| Crystal | Space group | Functional | Result |
|---|---|---|---|
| PbCdAs2O7 | P-1 | r2SCAN meta-GGA | heat of formation -1.44 eV per atom |
| GdRb3I6 | #5 | r²SCAN+rVV10 | spin splitting between the valence band edges 0.03 eV; opposite-spin conduction band edge above the CBM 0.91 eV |
| aluminium sulfide | #12 | r2SCAN meta-GGA | hole effective mass at 8° from [101] 0.39 mₑ; hole effective mass at 7° from [10−1] 1.3 mₑ; b-axis hole mass m_h,b 5.2 mₑ |
| SnMnFe2 | #107 | r2SCAN meta-GGA | colour parameter L* 78; CIELAB a* 0.00; CIE b* 1; C*_ab 1 |
| Al2Ag | #164 | r2SCAN meta-GGA | principal EFG component V_zz at the Ag site -2.12 ×10²¹ V/m²; (V_xx − V_yy)/V_zz at the Ag site 0.00; principal EFG component V_zz at the Al site -1.12 ×10²¹ V/m²; (V_xx − V_yy)/V_zz at the Al site 0.00; magnitude of the Al quadrupole coupling constant 3.97 MHz; max. NQR freq. (Al) 1.19 MHz |
| Ta2NbFe8Al | P3m1 | r2SCAN meta-GGA | density of states at the Fermi level with spin-orbit coupling 0.67 per eV per atom; atomisation energy per atom including spin-orbit effects 5.24 eV per atom |
| uranium arsenide | #221 | r2SCAN meta-GGA | free-carrier plasma energy without interband screening 1.55 eV; energy of the lowest plasmon mode 15.95 eV; solar absorptance of an opaque sample 51 %; daylight transmission at 10 nm thickness 25 %; mean imaginary dielectric constant ε₂ due to interband transitions at wavelengths of 800 to 2500 nm 23 |
| Ba6TlSb2I3 | C2/m | r²SCAN+rVV10 | calculated smallest direct band-gap energy E_g,dir 0.17 eV; bandgap calculated with spin–orbit coupling (SOC) 0.14 eV |